Within transition-state theory on optB88-vdW//r²SCAN+rVV10 (no better than guessing on published processes), the initial uptake of MoCl5 with no inhibitor on bare Mo(110) versus β-Si3N4(0001) with 6.0 Cl and 6.0 NH per nm² (under 10 Pa of precursor) (remark: r2SCAN+rVV10 missed its lab check on sticking probabilities; first steps on ideal surfaces, not a film's selectivity; the limits are for a further step that takes 1 s or no time; this approach missed its lab check on selectivity; uptake on Mo(110) may be too high) is found to have a lower limit of log10 of the uptake rate on Mo(110) over that on chlorinated Si3N4 (550 °C) of 12.7 and a upper limit of log10 of the uptake rate on Mo(110) over that on chlorinated Si3N4 (550 °C) of 14.3.